ωB97M-V//r²SCAN+rVV10 gives the etch step (*O)2SiF2 + HF(g) + NH3(g) → (*O)SiF3 + *OH + NH3(g) (HF breaking the Si-O back bond, with NH3 as the proton's relay; once the site has reacted with 1 HF) on hydroxylated low-cristobalite SiO2(101) with 4.9 non-geminal silanols per nm² (simulation cell with a 1.63 nm² cross-section parallel to the surface) (remark: not checked against measurements; a proton is already shared or passed in the adsorbed state) a joint adsorption energy of both molecules prior to reaction, with negative values for bound states of -1.46 eV.